DFT results

compound; space group; method; result
Ti5Si2Te2; Cmce; r2SCAN; "interband ε2 (3 eV) 11; interband ε2 (5 eV) 11"
Zn5Al; P4/mmm; r2SCAN; "interband ε2 (3 eV) 12; interband ε2 (5 eV) 1.6"
CuZn6Ga2; Immm; r2SCAN; "interband ε2 (0.5 eV) 98; interband ε2 (0.75 eV) 50; interband ε2 (1 eV) 32; interband ε2 (1.25 eV) 20; interband ε2 (1.5 eV) 13; interband ε2 (2 eV) 13"
LaCoIn2; Cmcm; r2SCAN; "interband ε2 (0.5 eV) 26; interband ε2 (0.75 eV) 29; interband ε2 (1 eV) 22; interband ε2 (1.25 eV) 19; interband ε2 (1.5 eV) 24; interband ε2 (2 eV) 23"
Ba3LaAl8; R3m; r2SCAN; "interband ε2 (0.5 eV) 73; interband ε2 (0.75 eV) 58; interband ε2 (1 eV) 36; interband ε2 (1.25 eV) 33; interband ε2 (1.5 eV) 32; interband ε2 (2 eV) 18"
Sn2SbTe4; Cmmm; r2SCAN+rVV10; "interband ε2 (3 eV) 22; interband ε2 (5 eV) 2.6"
Sr2AgAu; P21/m; r2SCAN; "interband ε2 (0.5 eV) 22; interband ε2 (0.75 eV) 39; interband ε2 (1 eV) 27; interband ε2 (1.25 eV) 16; interband ε2 (1.5 eV) 12; interband ε2 (2 eV) 9.5"
Ca2Ga; Pnma; r2SCAN; "interband ε2 (3 eV) 5.4; interband ε2 (5 eV) 3.3"
Ba8Bi4O3; I4/mmm; r2SCAN+rVV10; "interband ε2 (3 eV) 4.8; interband ε2 (5 eV) 5.7"
Zr4Ru2In5; P2/m; r2SCAN; "interband ε2 (3 eV) 16; interband ε2 (5 eV) 11"
BaMgAl; Pnma; r2SCAN; "interband ε2 (0.5 eV) 36; interband ε2 (0.75 eV) 26; interband ε2 (1 eV) 18; interband ε2 (1.25 eV) 22; interband ε2 (1.5 eV) 22; interband ε2 (2 eV) 16"
Pd3VTe4; R3m; r2SCAN+rVV10; "interband ε2 (0.5 eV) 37; interband ε2 (0.75 eV) 20; interband ε2 (1 eV) 10; interband ε2 (1.25 eV) 13; interband ε2 (1.5 eV) 14; interband ε2 (2 eV) 13"
MgZr5Zn6; Immm; r2SCAN; "interband ε2 (3 eV) 14; interband ε2 (5 eV) 6.4"
Heusler Co2MnGa; -; r2SCAN; "interband ε2 (0.5 eV) 64; interband ε2 (0.75 eV) 26; interband ε2 (1 eV) 21; interband ε2 (1.25 eV) 23; interband ε2 (1.5 eV) 18; interband ε2 (2 eV) 17"
Sc2ZnIn; Fm-3m; r2SCAN; "interband ε2 (0.5 eV) 26; interband ε2 (0.75 eV) 10; interband ε2 (1 eV) 17; interband ε2 (1.25 eV) 34; interband ε2 (1.5 eV) 28; interband ε2 (2 eV) 21"
RhPdPt2; P4/mmm; r2SCAN; "interband ε2 (3 eV) 13; interband ε2 (5 eV) 4.5"